Computed values

## P6<sub>3</sub>/mmc WSe<sub>2</sub>(0001) with a Fm-3m Cu(111) overlayer
r2SCAN+rVV10 with HSE06 band edges results
remark: this method failed a lab check: a barrier's change between two metals on one substrate
n-type barrier height: 0.495 eV
p-type barrier height: 0.920 eV

## I4/mmm Ba4Sb2O(001) on P63/mmc MoTe2(0001)
r2SCAN+rVV10 results
work of separation (WoS): 0.386 J m⁻²
minimum interfacial distance: 3.52 angstrom
interface dipole barrier: -0.515 eV

## Fm-3m Al(111)/C2/m Lu<sub>2</sub>Si<sub>2</sub>O<sub>7</sub>(010), coincidence cell 3
r2SCAN+rVV10 results
remark: this method failed a lab check: work of separation
work of separation (WoS): 1.09 J m⁻²

## P4/nmm BiOCl(001)/P4/nmm BiOI(001)
r2SCAN+rVV10 results
work of separation (WoS): 0.335 J m⁻²
minimum interfacial distance: 3.84 angstrom
interface dipole barrier: 0.335 eV

## Pm-3n Nb<sub>3</sub>Pt(100)/P-3m1 PdTe<sub>2</sub>(0001), coincidence cell 2
r2SCAN+rVV10 results
work of separation (WoS): 2.62 J m⁻²
minimum interfacial distance: 2.72 angstrom
contact potential difference Φ(Nb<sub>3</sub>Pt) − Φ(PdTe<sub>2</sub>): -1.09 eV

## P63/mmc MoTe2(0001) on R-3c GaF3(0001)
r2SCAN+rVV10 with HSE06 band edges results
VBO (MoTe<sub>2</sub> relative to GaF<sub>3</sub>): 7.08 eV
CBO (MoTe<sub>2</sub> relative to GaF<sub>3</sub>): 0.529 eV

## R3m InSe(0001)/P2<sub>1</sub>/c BaO<sub>2</sub>H<sub>2</sub>(001)
r2SCAN+rVV10 results
work of separation (WoS): 0.272 J m⁻²
minimum interfacial distance: 3.12 angstrom
interface dipole barrier: 0.0668 eV

## P6<sub>3</sub>/mmc Ti<sub>3</sub>Al(10-10)/Pna2<sub>1</sub> BeSiN<sub>2</sub>(100)
r2SCAN+rVV10 results
remark: this method failed a lab check: work of separation
work of separation (WoS): 3.77 J m⁻²

## Cu(Pb) alloy at 850 K
r²SCAN results
segregation free energy at grain boundaries (ΔF<sub>seg</sub>): -0.839 eV
segregation energy at the most favorable site: -1.33 eV
change in crystal volume due to one solute atom: 14.3 Å³

## P6<sub>3</sub>/mmc CaIn<sub>2</sub>P<sub>2</sub>(0001)/P-42<sub>1</sub>m BaS<sub>3</sub>(101)
r2SCAN+rVV10 results
work of separation (WoS): 1.06 J m⁻²
minimum interfacial distance: 2.52 angstrom
interface dipole barrier: 1.40 eV

## bilayer with WTe<sub>2</sub> on top of PdS<sub>2</sub>
r2SCAN+rVV10 with HSE06 band edges results
remark: this method failed a lab check: barrier for holes
VBO (PdS<sub>2</sub> relative to WTe<sub>2</sub>): -1.42 eV

## R-3m KYS2(10-14) on P63/mmc BaAgP(11-20)
r2SCAN+rVV10 with HSE06 band edges results
VBO (KYS<sub>2</sub> relative to BaAgP): -2.03 eV
CBO (KYS<sub>2</sub> relative to BaAgP): 0.483 eV

## P6<sub>3</sub>mc GaN(10-10)/Fm-3m MgS(100) interface
r2SCAN+rVV10 with HSE06 band edges results
VBO (GaN relative to MgS): -0.0988 eV
CBO (GaN relative to MgS): -0.734 eV

## P4/nmm BaHCl(001) on P63/mmc MoSe2(0001)
r2SCAN+rVV10 with HSE06 band edges results
VBO (BaHCl relative to MoSe<sub>2</sub>): -0.988 eV
CBO (BaHCl relative to MoSe<sub>2</sub>): 2.04 eV

## Fm-3m Cs<sub>2</sub>TeBr<sub>6</sub>(100)/I-4 Cu<sub>2</sub>ZnSnS<sub>4</sub>(001)
r2SCAN+rVV10 results
minimum interfacial distance: 2.90 angstrom

## bilayer with WTe<sub>2</sub> on top of Mo<sub>0.75</sub>W<sub>0.25</sub>Te<sub>2</sub>
r2SCAN+rVV10 results
E<sub>b</sub>: 17.2 meV/Å^2
interface spacing: 3.90 angstrom
interfacial dipole step ΔV: -0.0302 eV